Computed values

compound  symmetry  functional  CBM effective mass [m_e]
SnSi2O6  C2  DFT-PBEsol  0.57